Within DFT-LDA, a Ge<sub>In</sub><sup>0</sup> center in a sheet of GeIn<sub>2</sub>Te<sub>4</sub> (supercell of 28 atoms) is found to have a work function φ of 5.39 eV.
a (10-10)-oriented Re<sub>2</sub>C surface in P6<sub>3</sub>/mmc, #194 (d<sub>slab</sub> = 9.9 Å) was studied in GGA-PBE, where its work function φ equals 5.02 eV.